Calculated properties

Formula & Space group & Case & Theory & Mean distance to the nearest neighbour [Å] & Mean distance from the Cd site to its 4 nearest neighbours [Å] \\
\hline
beryllium cadmium oxide (Be3CdO4) & I-42m & on the lattice of Be3MgO4 & DFT (r2SCAN) & 1.686 & 2.039 \\